Computed values

β-Ge3N4 in P63/m, No. 176, electrons in the conduction band / PBEsol on HSE06 bands / DOS effective mass including valley degeneracy at 300 K: 0.27 m₀ / effective DOS at 300 K: 0.35 ×10¹⁹ per cm³ / modeled Seebeck coefficient at a carrier concentration of 1 × 10¹⁸ cm⁻³ and 300 K: -280 μV K⁻¹ / modeled (S²σ)_max at 300 K: 7.0 μW/(cm K²) / clamped-ion dielectric permittivity ε(∞): 4.50 / static dielectric constant ε0: 9.2
zinc-blende ZnTe, holes / PBEsol on HSE06 bands+SOC / DOS effective mass including valley degeneracy at 300 K: 0.71 m₀ / effective DOS at 300 K: 1.5 ×10¹⁹ per cm³ / modeled Seebeck coefficient at a carrier concentration of 1 × 10¹⁸ cm⁻³ and 300 K: 420 μV K⁻¹ / modeled (S²σ)_max at 300 K: 14 μW/(cm K²) / clamped-ion dielectric permittivity ε(∞): 7.50 / static dielectric constant ε0: 10.0
B1 BaO, holes / PBEsol on HSE06 bands+SOC (remark: The power factor isn't converged with the carriers' mesh of wavevectors) / DOS effective mass including valley degeneracy at 300 K: 3.1 m₀ / effective DOS at 300 K: 14 ×10¹⁹ per cm³ / modeled Seebeck coefficient at a carrier concentration of 1 × 10¹⁸ cm⁻³ and 300 K: 590 μV K⁻¹ / modeled (S²σ)_max at 300 K: 6.8 μW/(cm K²) / clamped-ion dielectric permittivity ε(∞): 3.70 / phonon cutoff energy: 50 meV
chalcopyrite MgSiAs2, electrons in the conduction band / PBEsol on HSE06 bands / DOS effective mass including valley degeneracy at 300 K: 0.34 m₀ / effective DOS at 300 K: 0.50 ×10¹⁹ per cm³ / modeled Seebeck coefficient at a carrier concentration of 1 × 10¹⁸ cm⁻³ and 300 K: -310 μV K⁻¹ / modeled (S²σ)_max at 300 K: 12 μW/(cm K²) / clamped-ion dielectric permittivity ε(∞): 8.80 / static dielectric constant ε0: 11.1
hexagonal GaTe in P63/mmc, No. 194, electrons in the conduction band / PBEsol on HSE06 bands+SOC / DOS effective mass including valley degeneracy at 300 K: 0.60 m₀ / effective DOS at 300 K: 1.2 ×10¹⁹ per cm³ / modeled Seebeck coefficient at a carrier concentration of 1 × 10¹⁸ cm⁻³ and 300 K: -380 μV K⁻¹ / modeled (S²σ)_max at 300 K: 16 μW/(cm K²) / clamped-ion dielectric permittivity ε(∞): 8.50 / static dielectric constant ε0: 10.3
MgZnSe2 in P-4m2, No. 115, electrons in the conduction band / PBEsol on HSE06 bands / DOS effective mass including valley degeneracy at 300 K: 0.17 m₀ / effective DOS at 300 K: 0.18 ×10¹⁹ per cm³ / modeled Seebeck coefficient at a carrier concentration of 1 × 10¹⁸ cm⁻³ and 300 K: -230 μV K⁻¹ / modeled (S²σ)_max at 300 K: 4.1 μW/(cm K²) / clamped-ion dielectric permittivity ε(∞): 5.00 / static dielectric constant ε0: 7.8